Calculated properties

We ran r2SCAN on a Ga-for-Al substitution (site 1 of 2) in Al$_{2}$B$_{4}$N$_{5}$As (Cm, #8) (1/8 substitution) and found that its lattice constant a is 15.03 Å, its lattice constant b is 2.883 Å, its lattice constant c is 5.021 Å, its mean distance from the doped site to its 4 nearest neighbours is 1.888 Å and its change in volume per atom is 0.381 %. We ran HSE06 on the (101) face of Rh$_{4}$Ni (I4/mmm, #139) (d$_{slab}$ = 7.9 Å) (remark: doubtful: it includes the strain energy of another functional's geometry) and found that its surface energy is 2.55 J/m². When the (010) face of Cd$_{3}$Hg$_{2}$STe$_{4}$ (P1, #1) (d$_{slab}$ = 4.5 Å) is calculated with vdW-DF2 (remark: doubtful: it includes the strain energy of another functional's geometry), the surface energy is 0.19 J/m². We ran r2SCAN+rVV10 on AuCuSeS$_{3}$ (P2$_{1}$/m, #11) and found that its energy of formation is -0.15 eV per atom. When a Bi-for-Te substitution in K$_{3}$NbSe$_{2}$Te$_{2}$ (Fmm2, #42) (1/8 substitution) is calculated with HSE06, the calculated widest gap near the Fermi level is 0.755 eV, the calculated gap between filled and empty levels is 0.755 eV, the net spin moment of the cell is 1 μB and the largest spin moment on one atom is 0.344 μB. We ran r2SCAN on the (010) face of Mg$_{3}$Se$_{2}$Te (Cc, #9) (d$_{slab}$ = 19.4 Å) and found that its electron affinity is 3.23 eV. When As substituting for Sb in Hf4AlC2Sb (P-6m2) (1 in 4) is calculated with mBEEF (remark: doubtful: it includes the strain energy of another functional's geometry), the substitution energy is -0.51 eV. We ran HSE06 on the (10$\bar{1}$0) face of Sr$_{3}$PdSn$_{3}$Bi$_{2}$ (P$\bar{6}$2m, #189) (d$_{slab}$ = 21.2 Å) and found that its density of states within about 0.2 eV of the Fermi level is 0.328 states/eV per atom.